Relaxed structures from a DFT study of W on Ga's site near the interface of amorphous HfO2 on amorphous InGa3Zn2O8

They can include metastable forms and reference structures, such as a clean host or a free molecule. Learned potentials proposed many of the starting structures, and made any amorphous part.

A periodic cell (Ga29Hf40In10O160WZn20, net moment 1 μB), relaxed in HSE06:
260
Lattice="11 0 0 0 11 0 0 0 25.96" pbc="T T T"
Ga 0.934 4.855 0.186
O 0.702 1.309 0.411
O 3.283 7.872 0.459
O 4.633 0.037 0.642
O 4.65 5.547 0.62
O 10.43 5.929 0.937
W 2.048 9.279 0.857
Zn 4.865 1.923 1.026
In 9.757 2.451 1.119
O 0.241 8.349 1.083
O 7.774 9.921 1.274
Zn 7.306 0.798 1.696
O 1.884 5.513 1.688
O 7.211 5.835 1.736
Zn 6.995 7.982 1.804
In 9.748 9.766 2.009
Zn 5.773 4.527 2.082
Ga 1.433 1.325 2.175
O 3.211 1.997 2.226
O 6.321 2.639 2.17
In 3.631 6.652 2.239
Ga 4.295 9.92 2.199
O 1.012 10.434 2.153
Ga 0.602 6.817 2.298
O 0.631 3.03 2.408
O 9.333 0.912 2.516
O 8.875 7.741 2.486
O 9.035 3.817 2.619
Ga 8.899 5.724 2.634
Zn 2.638 3.819 2.752
O 1.971 8.065 2.792
O 5.135 8.106 2.812
O 5.801 0.113 3.003
O 4.253 4.906 3.368
O 10.673 5.883 3.57
Zn 7.656 2.896 3.653
Zn 4.205 1.157 3.806
Ga 0.107 4.098 3.859
Ga 1.733 9.8 3.85
O 3.528 10.274 3.916
O 9.988 9.715 4.133
O 1.183 0.783 4.193
O 8.276 6.008 4.437
Ga 6.706 10.675 4.507
In 10.061 0.814 4.568
O 1.861 4.279 4.569
In 8.857 8.007 4.62
Ga 5.251 7.902 4.691
O 6.915 8.896 4.743
O 3.375 6.915 4.865
O 7.983 0.996 4.985
O 10.232 2.991 5.048
O 6.625 3.58 5.1
Ga 3.428 5.071 5.15
O 3.69 2.171 5.289
O 1.431 9.101 5.52
Ga 7.162 5.217 5.595
O 5.838 6.467 5.67
O 5.795 0.289 5.989
In 1.93 1.439 6.037
Zn 5.091 3.018 6.222
Ga 2.675 7.976 6.174
O 4.464 8.674 6.382
O 9.611 7.955 6.544
O 10.78 0.38 6.619
Zn 10.902 9.378 6.677
Ga 7.384 1.131 6.781
Ga 10.389 3.446 6.814
O 4.053 4.616 6.854
Ga 4.664 10.382 7.085
O 2.939 0.016 7.317
O 1.024 2.757 7.334
O 7.849 5.226 7.334
O 10.457 5.183 7.324
Zn 5.595 7.228 7.393
O 6.29 2.359 7.606
O 9.052 2.371 7.6
Ga 9.058 6.627 7.667
O 1.975 7.413 7.751
O 8.241 10.803 7.813
Ga 9.852 0.685 8.219
Zn 0.859 5.894 8.324
O 7.316 7.665 8.255
O 5.703 10.418 8.59
In 7.649 3.632 8.714
O 0.363 9.801 8.665
Ga 4.162 4.694 8.796
O 4.498 6.678 8.903
Ga 7.381 9.44 8.853
Ga 2.138 10.364 8.858
Zn 1.731 2.687 9.044
O 3.731 2.89 9.146
Zn 5.44 1.54 9.189
O 10.149 6.906 9.252
Ga 2.809 7.408 9.462
O 5.962 4.65 9.6
O 2.332 5.465 9.615
O 3.397 9.209 9.552
O 1.915 0.797 9.946
O 9.878 1.015 10.048
Ga 10.683 8.698 10.014
O 7.147 2.062 10.107
O 8.902 9.341 10.118
In 6.284 6.67 10.176
O 8.836 4.172 10.468
O 6.379 8.87 10.481
O 1.306 7.834 10.61
Ga 9.514 5.881 10.719
Ga 4.803 9.902 10.653
O 4.797 0.719 10.782
O 1.1 3.154 10.789
Ga 8.283 0.949 11.02
Zn 0.466 0.452 11.135
In 3.283 2.01 11.196
O 8.098 6.875 11.178
Ga 1.822 4.82 11.418
Zn 7.225 3.482 11.575
O 3.51 4.023 11.703
O 10.948 5.329 11.702
Ga 7.912 8.83 11.667
O 0.059 9.607 11.844
O 5.057 6.682 11.861
In 10.263 3.149 12.041
O 7.671 10.702 12.213
O 4.455 9.363 12.357
O 8.353 2.109 12.51
Ga 4.715 5.063 12.516
Ga 1.112 8.043 12.49
O 10.979 1.296 12.826
O 2.084 6.324 12.816
O 2.792 0.954 12.909
O 6.21 4.127 12.978
Zn 5.66 8.078 13.161
O 1.26 3.729 13.356
O 10.568 7.411 13.402
O 7.562 8.271 13.355
Zn 10.369 10.417 13.463
Zn 3.421 10.227 13.613
O 9.692 4.208 13.807
Hf 0.239 5.527 13.875
O 2.088 8.616 14.047
Hf 7.415 0.803 14.088
Hf 1.561 1.948 14.097
O 4.288 5.247 14.363
Zn 8.904 7.488 14.492
O 5.735 2.023 14.7
Hf 3.174 6.93 14.69
O 8.914 10.669 14.732
O 4.914 7.943 14.949
Hf 5.721 4.014 15.034
O 0.512 10.76 15.053
O 8.49 2.123 15.337
O 6.114 10.612 15.253
O 1.664 5.686 15.356
O 3.043 2.443 15.484
O 3.285 10.584 15.512
O 7.319 5.044 15.594
O 10.083 5.934 15.622
O 0.431 2.144 15.775
Hf 9.13 4.081 15.801
Hf 9.944 0.826 16.105
Hf 4.601 0.976 16.094
O 7.966 7.886 16.126
Hf 1.571 9.449 16.149
Hf 6.172 8.846 16.395
O 2.723 7.679 16.583
O 0.007 8.091 16.698
O 5.405 3.924 17.015
O 10.969 4.089 17.039
Hf 1.843 2.959 17.146
Hf 0.688 6.183 17.067
O 5.502 7.166 17.525
O 10.115 10.364 17.501
O 5.954 1.185 17.587
O 8.454 4.242 17.709
Hf 9.145 8.474 17.715
Hf 6.867 5.599 17.784
O 3.5 1.842 17.871
O 9.536 1.806 17.889
O 4.948 9.687 17.894
O 7.492 9.674 17.87
O 2.129 10.1 17.889
O 2.195 4.795 17.992
Hf 3.713 8.046 18.411
O 1.053 1.768 18.577
O 8.275 6.815 18.636
Hf 5.296 2.822 18.777
Hf 10.082 3.613 18.888
O 10.791 5.716 18.903
O 1.686 7.47 18.954
Hf 6.414 10.916 19.17
Hf 10.086 0.394 19.252
Hf 2.672 0.483 19.312
O 6.081 4.745 19.388
O 10.171 8.388 19.505
O 3.866 6.438 19.662
O 6.933 2.067 19.768
Hf 1.808 5.577 19.897
O 4.64 0.914 19.962
O 3.263 9.399 20.056
O 8.367 10.762 20.083
O 8.882 4.497 20.236
O 0.779 10.755 20.196
O 0.743 3.861 20.339
O 4.19 3.422 20.384
Hf 9.499 6.47 20.409
O 9.872 2.048 20.476
Hf 1.001 8.725 20.465
O 6.137 9.701 20.878
O 2.378 1.579 21.143
Hf 4.771 5.292 21.16
O 0.455 6.771 21.249
O 8.044 7.618 21.25
Hf 7.663 3.204 21.262
Hf 0.578 2.264 21.545
O 2.681 5.537 21.705
Hf 8.061 9.562 21.744
Hf 4.38 9.031 21.833
Hf 4.261 1.987 21.94
O 6.686 4.866 21.914
O 10.227 9.359 21.884
O 5.296 7.148 22.04
O 2.326 8.407 22.107
O 9.2 5.685 22.433
O 6.286 2.121 22.467
O 4.275 10.959 22.488
O 4.293 3.904 22.843
O 8.759 2.82 22.935
Hf 7.316 6.593 22.904
Hf 1.698 6.733 23.042
O 0.504 3.413 23.16
O 0.494 0.84 23.303
O 8.624 10.747 23.379
O 7.233 8.611 23.452
Hf 10.561 10.104 23.64
Hf 9.709 4.393 23.892
O 0.491 8.262 24.034
O 4.342 8.956 23.965
O 3.215 1.674 24.064
O 3.236 6.212 24.232
Hf 7.215 2.166 24.37
O 5.932 5.839 24.393
O 0.395 5.795 24.486
O 6.209 0.269 24.56
Hf 4.169 10.912 24.555
Hf 1.316 2.162 24.697
O 8.62 6.508 24.707
Hf 4.209 4.366 24.756
O 8.102 3.913 25.059
Hf 4.741 7.364 25.11
Hf 7.525 9.838 25.119
O 5.511 2.904 25.347
O 9.532 9.318 25.306
O 2.278 10.236 25.311
Hf 10.28 7.377 25.392
O 2.379 3.8 25.485
O 10.727 3.506 25.568
Zn 7.287 5.476 25.829
O 8.27 1.306 25.906
O 6.325 8.302 25.927

A periodic cell (Ga29Hf40In10O160WZn20, net moment 1 μB), relaxed in HSE06:
260
Lattice="11 0 0 0 11 0 0 0 25.96" pbc="T T T"
O 6.32 8.332 0.002
Ga 0.985 5.033 0.138
O 1.326 7.396 0.175
O 0.677 1.384 0.383
O 4.546 5.71 0.715
W 1.653 9.139 0.733
O 4.446 10.975 0.722
Zn 4.909 1.877 1.019
O 10.41 6.013 1.01
O 3.585 8.402 0.984
In 9.801 2.479 1.119
O 7.82 9.897 1.261
Zn 7.427 0.791 1.706
O 7.21 5.835 1.733
O 1.912 5.415 1.828
Zn 7.121 7.953 1.787
In 9.898 9.715 1.786
O 1.498 10.55 2.042
Ga 1.522 1.397 2.089
Zn 5.779 4.53 2.101
O 3.28 2.048 2.216
O 6.339 2.614 2.162
Ga 4.558 9.767 2.151
Ga 0.566 6.635 2.363
In 3.584 6.705 2.437
O 9.393 0.866 2.477
O 0.618 2.988 2.454
O 8.992 7.697 2.481
O 8.996 3.791 2.603
Ga 8.887 5.673 2.653
O 1.602 8.104 2.707
Zn 2.718 3.816 2.785
O 5.31 8.058 2.904
O 5.881 0.04 2.983
O 4.32 4.891 3.419
Zn 7.651 2.868 3.649
Zn 4.127 0.984 3.745
O 10.661 5.776 3.686
O 3.513 10.086 3.66
Ga 1.604 9.804 3.822
Ga 0.202 4.025 3.937
O 10.342 9.682 3.982
O 1.249 0.767 4.182
O 8.222 6.078 4.417
In 10.137 0.787 4.506
Ga 6.816 10.685 4.489
O 1.944 4.141 4.638
In 9.111 8.002 4.561
Ga 5.567 7.954 4.729
O 3.225 6.841 4.76
O 7.173 8.93 4.778
O 8.071 0.992 4.974
O 10.26 2.939 5.072
O 6.659 3.565 5.111
Ga 3.472 5.05 5.177
O 3.763 1.966 5.299
Ga 7.183 5.21 5.591
O 1.568 9.184 5.563
O 5.796 6.422 5.674
O 5.892 0.232 5.978
In 1.954 1.385 6.054
Ga 2.757 7.962 6.11
Zn 5.115 2.939 6.177
O 4.559 8.655 6.295
O 9.748 7.924 6.513
O 10.817 0.346 6.607
Zn 0.031 9.353 6.725
Ga 7.457 1.117 6.782
Ga 10.423 3.406 6.832
O 4.097 4.548 6.854
Ga 4.726 10.362 7.068
O 7.888 5.216 7.319
O 10.499 5.152 7.31
O 3.011 10.988 7.349
O 1.051 2.705 7.354
Zn 5.639 7.199 7.411
O 6.323 2.325 7.592
O 9.077 2.339 7.606
Ga 9.106 6.62 7.639
O 2.065 7.389 7.707
O 8.293 10.776 7.81
Ga 9.903 0.654 8.217
O 7.378 7.658 8.207
Zn 0.911 5.89 8.28
O 5.748 10.377 8.58
In 7.673 3.613 8.705
O 0.427 9.789 8.684
Ga 4.199 4.66 8.794
Ga 7.429 9.417 8.842
O 4.542 6.651 8.9
Ga 2.208 10.345 8.887
Zn 1.768 2.663 9.06
Zn 5.473 1.513 9.179
O 3.767 2.864 9.159
O 10.193 6.891 9.229
Ga 2.845 7.382 9.451
O 5.996 4.628 9.596
O 2.366 5.448 9.601
O 3.448 9.171 9.573
O 1.959 0.777 9.968
O 9.909 0.991 10.046
Ga 10.722 8.681 10.021
O 7.173 2.047 10.105
O 8.942 9.315 10.112
In 6.314 6.64 10.194
O 8.86 4.154 10.458
O 6.421 8.835 10.47
O 1.34 7.814 10.605
Ga 9.551 5.86 10.692
Ga 4.853 9.873 10.664
O 4.832 0.691 10.771
O 1.115 3.141 10.789
Ga 8.312 0.937 11.02
Zn 0.495 0.437 11.139
In 3.328 1.989 11.211
O 8.137 6.854 11.16
Ga 1.839 4.804 11.411
Zn 7.243 3.471 11.577
O 3.527 4.009 11.701
O 10.973 5.318 11.697
Ga 7.951 8.811 11.664
O 0.085 9.591 11.847
O 5.078 6.666 11.866
In 10.285 3.137 12.049
O 7.707 10.683 12.21
O 4.515 9.361 12.375
O 8.367 2.098 12.51
Ga 4.722 5.052 12.527
Ga 1.135 8.026 12.49
O 10.993 1.279 12.823
O 2.104 6.307 12.82
O 2.818 0.942 12.918
O 6.218 4.111 12.981
Zn 5.695 8.054 13.175
O 7.598 8.241 13.347
O 1.267 3.706 13.363
O 10.592 7.398 13.4
Zn 10.379 10.407 13.465
Zn 3.451 10.211 13.617
O 9.699 4.202 13.807
Hf 0.252 5.514 13.874
O 2.109 8.61 14.041
Hf 7.425 0.798 14.094
Hf 1.57 1.923 14.109
O 4.291 5.239 14.369
Zn 8.921 7.461 14.507
O 5.742 2.02 14.715
Hf 3.179 6.925 14.702
O 8.926 10.673 14.74
Hf 5.723 4.009 15.047
O 4.924 7.929 14.951
O 0.524 10.773 15.054
O 8.49 2.124 15.343
O 6.12 10.611 15.254
O 1.661 5.685 15.367
O 3.05 2.442 15.488
O 3.289 10.582 15.511
O 7.316 5.049 15.589
O 10.075 5.941 15.612
O 0.432 2.155 15.78
Hf 9.123 4.088 15.803
Hf 9.949 0.835 16.119
Hf 4.596 0.978 16.104
O 7.955 7.884 16.127
Hf 1.575 9.453 16.152
Hf 6.167 8.848 16.401
O 2.726 7.69 16.587
O -0.001 8.1 16.691
O 5.403 3.952 17.032
O 10.95 4.101 17.043
Hf 1.836 2.981 17.148
Hf 0.67 6.19 17.073
O 5.489 7.183 17.546
O 10.102 10.372 17.511
O 5.943 1.214 17.597
O 8.438 4.252 17.709
Hf 9.131 8.485 17.713
Hf 6.848 5.607 17.798
O 9.527 1.806 17.904
O 3.495 1.862 17.875
O 4.931 9.713 17.884
O 7.474 9.677 17.868
O 2.127 10.113 17.887
O 2.171 4.818 18.003
Hf 3.7 8.065 18.425
O 1.058 1.804 18.578
O 8.25 6.833 18.65
Hf 5.273 2.844 18.801
Hf 10.061 3.621 18.897
O 10.763 5.738 18.907
O 1.667 7.493 18.949
Hf 6.365 10.925 19.159
Hf 10.037 0.384 19.28
Hf 2.649 0.51 19.316
O 6.063 4.768 19.415
O 10.152 8.412 19.498
O 3.829 6.441 19.663
O 6.897 2.106 19.794
Hf 1.772 5.602 19.911
O 4.609 0.936 19.982
O 3.252 9.411 20.062
O 8.288 10.794 20.061
O 8.854 4.509 20.237
O 0.771 10.772 20.172
O 0.718 3.886 20.34
O 4.173 3.438 20.42
Hf 9.459 6.496 20.42
Hf 0.988 8.748 20.446
O 9.863 2.05 20.476
O 6.067 9.724 20.867
O 2.352 1.593 21.163
Hf 4.729 5.322 21.173
O 0.426 6.813 21.243
Hf 7.609 3.261 21.284
O 8.017 7.667 21.274
Hf 0.549 2.288 21.552
O 2.647 5.577 21.731
Hf 7.971 9.621 21.741
O 10.115 9.525 21.801
Hf 4.341 9.044 21.879
Hf 4.228 1.994 21.977
O 6.624 4.904 21.967
O 5.265 7.175 22.023
O 2.308 8.446 22.101
O 9.125 5.713 22.413
O 6.24 2.144 22.497
O 4.245 10.967 22.553
O 8.711 2.86 22.937
O 4.239 3.929 22.885
Hf 7.262 6.652 22.925
O 0.451 3.465 23.145
Hf 1.668 6.785 23.055
O 0.44 0.909 23.304
O 7.133 8.67 23.444
O 8.496 10.845 23.366
Hf 10.463 10.181 23.58
O 0.337 8.313 23.826
Hf 9.661 4.46 23.902
O 3.148 1.678 24.108
O 4.257 8.951 24.056
O 3.21 6.326 24.303
Hf 7.194 2.181 24.383
O 0.32 5.813 24.393
O 5.871 5.947 24.478
Hf 4.047 10.9 24.616
O 6.088 0.325 24.684
Hf 1.27 2.27 24.681
O 8.65 6.499 24.71
Hf 4.219 4.453 24.766
O 8.055 3.925 25.065
Hf 7.458 9.878 25.112
O 9.419 9.29 25.154
Hf 4.65 7.424 25.329
O 2.08 10.2 25.305
O 5.478 2.975 25.391
Hf 10.334 7.462 25.36
O 2.37 3.906 25.454
O 10.727 3.635 25.6
Zn 7.305 5.517 25.822
O 8.286 1.313 25.89

A periodic cell (Ga29Hf40In10O160WZn20, charge -1), relaxed in HSE06:
260
Lattice="11 0 0 0 11 0 0 0 25.96" pbc="T T T"
Ga 0.934 4.864 0.177
O 0.688 1.243 0.333
O 3.312 7.939 0.51
O 4.679 0.04 0.615
O 4.661 5.544 0.622
O 10.396 5.925 0.931
Zn 4.912 1.927 1.035
O 0.397 8.279 0.989
W 2.058 9.47 0.963
In 9.834 2.385 1.132
O 7.751 9.926 1.277
Zn 7.308 0.815 1.695
O 1.883 5.505 1.675
O 7.241 5.818 1.746
Zn 6.979 7.967 1.804
Ga 1.58 1.156 2.037
O 6.397 2.665 2.144
Zn 5.784 4.533 2.127
In 9.684 9.746 2.071
O 3.297 2.024 2.226
In 3.627 6.676 2.218
Ga 4.284 9.943 2.242
O 0.711 10.37 2.235
Ga 0.642 6.845 2.277
O 0.691 2.877 2.393
O 8.875 7.753 2.494
O 9.228 0.965 2.566
O 9.163 3.825 2.648
Ga 8.96 5.736 2.6
Zn 2.627 3.792 2.742
O 1.993 8.11 2.828
O 5.149 8.098 2.815
O 5.796 0.133 3.01
O 4.239 4.925 3.361
O 10.723 5.879 3.537
Zn 7.738 2.864 3.639
Zn 4.184 1.127 3.832
Ga 0.071 4.044 3.763
Ga 1.792 9.805 3.888
O 3.616 10.199 4.081
O 1.237 0.701 4.23
O 9.808 9.747 4.235
O 8.32 5.986 4.428
O 1.836 4.25 4.543
Ga 6.716 10.694 4.51
In 10.085 0.814 4.563
Ga 5.199 7.93 4.698
In 8.781 7.996 4.653
O 6.864 8.912 4.774
O 3.361 6.904 4.892
O 7.984 1.017 5.011
O 10.258 2.963 5.04
O 6.642 3.588 5.049
Ga 3.392 5.054 5.13
O 3.701 2.184 5.297
O 1.386 9.062 5.527
Ga 7.163 5.222 5.561
O 5.862 6.492 5.646
O 5.799 0.286 6.008
In 1.944 1.444 6.039
Zn 5.122 3.037 6.186
Ga 2.643 7.961 6.191
O 4.436 8.645 6.436
O 10.779 0.392 6.642
O 9.572 7.947 6.57
Zn 10.844 9.394 6.637
Ga 7.38 1.126 6.789
Ga 10.401 3.436 6.797
O 4.062 4.621 6.841
Ga 4.653 10.368 7.074
O 2.936 0.016 7.328
O 1.044 2.776 7.329
O 7.823 5.224 7.321
O 10.437 5.164 7.346
Zn 5.583 7.2 7.383
O 6.29 2.371 7.6
O 9.064 2.377 7.612
Ga 9.046 6.606 7.673
O 1.956 7.392 7.772
O 8.228 10.807 7.843
Ga 9.848 0.686 8.23
Zn 0.843 5.877 8.336
O 7.291 7.65 8.281
O 5.682 10.408 8.6
In 7.654 3.631 8.703
O 0.347 9.794 8.668
Ga 4.167 4.684 8.781
O 4.487 6.658 8.908
Ga 7.366 9.432 8.86
Ga 2.122 10.351 8.851
Zn 1.724 2.68 9.045
O 3.727 2.888 9.149
Zn 5.433 1.535 9.175
O 10.133 6.894 9.263
Ga 2.798 7.393 9.47
O 5.966 4.639 9.611
O 2.318 5.454 9.628
O 3.376 9.197 9.564
O 1.91 0.789 9.945
Ga 10.673 8.688 10.008
O 9.871 1.014 10.063
O 7.142 2.054 10.098
O 8.895 9.329 10.128
In 6.278 6.668 10.171
O 8.83 4.167 10.473
O 6.372 8.869 10.494
O 1.289 7.824 10.618
Ga 4.793 9.903 10.64
Ga 9.503 5.877 10.729
O 4.798 0.722 10.783
O 1.093 3.142 10.793
Ga 8.271 0.945 11.022
Zn 0.464 0.447 11.137
In 3.278 2.004 11.191
O 8.085 6.864 11.197
Ga 1.815 4.809 11.421
Zn 7.198 3.478 11.554
O 3.503 4.014 11.715
O 10.941 5.319 11.707
Ga 7.906 8.823 11.674
O 5.048 6.681 11.861
O 0.055 9.609 11.854
In 10.246 3.145 12.034
O 7.669 10.699 12.22
O 4.448 9.367 12.351
O 8.331 2.111 12.51
Ga 4.708 5.063 12.516
Ga 1.101 8.043 12.492
O 10.965 1.299 12.827
O 2.079 6.323 12.821
O 2.779 0.95 12.904
O 6.206 4.128 12.974
Zn 5.649 8.081 13.155
O 1.261 3.729 13.357
O 10.559 7.405 13.401
O 7.553 8.271 13.366
Zn 10.361 10.421 13.464
Zn 3.415 10.228 13.609
O 9.692 4.2 13.809
Hf 0.236 5.523 13.875
O 2.08 8.616 14.048
Hf 7.409 0.806 14.087
Hf 1.551 1.946 14.095
O 4.287 5.248 14.366
Zn 8.896 7.479 14.496
O 5.728 2.025 14.7
Hf 3.168 6.93 14.69
O 8.91 10.672 14.734
O 4.907 7.946 14.947
Hf 5.724 4.017 15.032
O 0.513 10.772 15.052
O 6.11 10.614 15.249
O 8.48 2.125 15.338
O 1.66 5.685 15.357
O 3.033 2.437 15.483
O 3.283 10.584 15.507
O 7.323 5.046 15.587
O 10.08 5.934 15.62
O 0.416 2.16 15.768
Hf 9.133 4.079 15.804
Hf 9.94 0.832 16.104
Hf 4.598 0.975 16.098
O 7.962 7.883 16.132
Hf 1.568 9.454 16.148
Hf 6.169 8.85 16.395
O 2.716 7.681 16.582
O 0.002 8.095 16.694
O 5.405 3.929 17.01
O 10.969 4.096 17.041
Hf 1.839 2.965 17.144
Hf 0.687 6.189 17.07
O 5.498 7.173 17.523
O 10.117 10.369 17.497
O 5.957 1.192 17.583
O 8.451 4.248 17.706
Hf 9.142 8.479 17.72
Hf 6.867 5.609 17.782
O 3.502 1.85 17.87
O 9.535 1.813 17.884
O 4.944 9.695 17.881
O 7.49 9.68 17.866
O 2.132 10.106 17.882
O 2.194 4.802 17.988
Hf 3.708 8.054 18.412
O 1.052 1.766 18.565
O 8.272 6.822 18.638
Hf 5.301 2.829 18.779
Hf 10.081 3.621 18.89
O 10.787 5.726 18.899
O 1.682 7.481 18.952
Hf 10.097 0.402 19.248
Hf 6.424 10.93 19.175
Hf 2.683 0.486 19.314
O 6.08 4.756 19.381
O 10.17 8.396 19.503
O 3.859 6.44 19.654
O 6.941 2.078 19.763
Hf 1.809 5.589 19.898
O 4.649 0.919 19.954
O 3.271 9.409 20.048
O 8.377 10.772 20.074
O 8.88 4.503 20.23
O 0.789 10.761 20.188
O 0.746 3.868 20.323
O 4.202 3.425 20.387
Hf 9.498 6.472 20.419
O 9.88 2.055 20.469
Hf 0.998 8.733 20.473
O 6.151 9.712 20.872
O 2.385 1.594 21.128
Hf 4.772 5.3 21.166
O 0.457 6.775 21.246
Hf 7.663 3.215 21.272
O 8.054 7.625 21.252
Hf 0.582 2.272 21.541
O 2.682 5.542 21.703
Hf 8.078 9.569 21.744
Hf 4.392 9.039 21.835
O 6.687 4.875 21.913
O 10.246 9.377 21.874
Hf 4.264 1.994 21.955
O 5.309 7.157 22.01
O 2.339 8.409 22.096
O 9.197 5.684 22.426
O 6.29 2.13 22.458
O 4.282 10.966 22.48
O 4.298 3.917 22.845
O 8.764 2.833 22.936
Hf 7.311 6.606 22.92
Hf 1.706 6.742 23.049
O 0.504 3.428 23.147
O 0.509 0.85 23.268
O 7.256 8.626 23.442
O 8.648 10.756 23.368
Hf 10.576 10.116 23.643
Hf 9.697 4.416 23.913
O 3.218 1.672 24.04
O 0.483 8.262 23.994
O 4.364 8.96 23.956
O 3.238 6.23 24.235
Hf 7.229 2.162 24.372
O 5.921 5.861 24.393
O 6.226 0.267 24.524
O 0.403 5.799 24.487
Hf 4.178 10.911 24.563
Hf 1.326 2.181 24.666
O 8.634 6.49 24.698
Hf 4.233 4.386 24.766
O 8.092 3.918 25.058
Hf 7.535 9.848 25.126
Hf 4.703 7.398 25.168
O 5.517 2.901 25.329
O 9.54 9.319 25.301
O 2.296 10.224 25.307
Hf 10.303 7.395 25.392
O 2.388 3.807 25.468
O 10.739 3.5 25.57
Zn 7.277 5.49 25.83
O 8.295 1.285 25.882
O 6.362 8.285 25.908
